Simulation summary

Task: estimate the r2SCAN+rVV10 result for the (100) face of cubic La1 P3 Sr3 [P213] (outermost layer half a plane of P, subsurface SrLa, from the bulk band edges).
Answer: E_vac − E_VBM 3.66 eV

Q: What does DFT-r2SCAN give for the (0001) surface of Ba5V3O12F [P63/m] (ending in half a plane of Ba over 3 O, from the bulk band edges)?
A: The E_vac − E_VBM is 5.71 eV.

Q: What does r2SCAN+U give for the (100) face of orthorhombic Ba1 Co1 O6 Se2 [Pnma] (outermost layer SeO2, subsurface O, from the bulk band edges)?
A: The E_vac − E_VBM is 6.47 eV.

Q: What does DFT-HSE06 give for the (100) face of tetragonal Mg2 O4 Sn1 [P4122] (outermost layer Mg (out of Mg2O2), subsurface 2 O, from the bulk band edges)?
A: The E_vac − E_VBM is 6.92 eV.

Task: estimate the DFT-HSE06 result for the (01-1) face of triclinic C10H18Cu2N4O10 [P-1] (outermost layer H, subsurface H, half a plane of H and N, from the bulk band edges).
Answer: E_vac − E_VBM 6.17 eV

Q: What does DFT-HSE06 give for the (010) face of β-AgGaO2 (outermost layer O, subsurface AgGa, from the bulk band edges)?
A: The E_vac − E_VBM is 7.46 eV.

Task: estimate the DFT-HSE06 result for the (100) face of monoclinic Ge1 O5 Sc2 [C2/c] (outermost layer O, subsurface ScO, GeO, ScO, O, O, ScO, GeO, ScO, O, O and ScO, from the bulk band edges).
Answer: E_vac − E_VBM 7.65 eV

Task: estimate the DFT-r2SCAN result for the (101) face of zircon-type TmVO4 (outermost layer Tm, subsurface 2 O, from the bulk band edges) (remark: 4f levels left out).
Answer: E_vac − E_VBM 6.24 eV

Q: What does r2SCAN+U+rVV10 give for the (11-21) face of CdI2-type TiCl2 [P-3m1] (outermost layer Cl, subsurface Ti, from the bulk band edges)?
A: The E_vac − E_VBM is 4.90 eV.

Q: What does r2SCAN+rVV10 give for the (20-1) face of monoclinic Ge2 S3 Se1 [Cm] (outermost layer S, subsurface Se, from the bulk band edges)?
A: The E_vac − E_VBM is 6.40 eV.

Q: What does r2SCAN+U give for the (100) face of crednerite (CuMnO2) (outermost layer O, subsurface CuMn, from the bulk band edges)?
A: The E_vac − E_VBM is 5.15 eV.

Task: estimate the DFT-HSE06 result for the (10-1) surface of Bi2Pd(SeO3)4 [P21/c] (ending in half a plane of Se2O4 over O, Bi, O, SeO, PdO2, SeO, O, Bi, O, Se2O4 and O, from the bulk band edges).
Answer: E_vac − E_VBM 7.07 eV

Q: What does DFT-HSE06 give for the (001) face of monoclinic Ag2 Cu1 F7 Fe1 [C2/c] (outermost layer half a plane of F, subsurface F and F, from the bulk band edges)?
A: The E_vac − E_VBM is 7.88 eV.

Task: estimate the DFT-HSE06 result for the (100) face of sarcopside-type Ni3(PO4)2 [P21/c] (outermost layer O, subsurface NiPO2, from the bulk band edges).
Answer: E_vac − E_VBM 8.98 eV

Task: estimate the DFT-HSE06 result for the (10-14) surface of La3Mn2Sb3O14 [R-3m] (ending in half a plane of O over La2Sb2O6, from the bulk band edges).
Answer: E_vac − E_VBM 6.24 eV

Q: What does DFT-HSE06 give for the (10-10) surface of 2H-YCuO2 [P63/mmc] (ending in CuO2 over 2 Y, from the bulk band edges)?
A: The E_vac − E_VBM is 5.76 eV.